DFT results

At the r2SCAN level, an unsupported Ø 0.42 nm nanowire with [110] axial orientation, made of molybdenum (Im-3m, no. 229) (4 atoms per unit cell) (remark: this method missed its lab check on elements' work functions) shows a work function of 3.60 eV.
According to HISS, the C_Si–F complex near the interface between SiO2 and the polar faces of 4H-SiC (in the 4H-SiC, 0.8 Å away from interface 1 with SiO2, Si face (0001)) (remark: one site in one model; includes a wider rearrangement of the stack; not checked against measurements) has a binding energy (positive if bound) relative to a free F atom (Fermi level at the VBM of 4H-SiC) of 5.29 eV.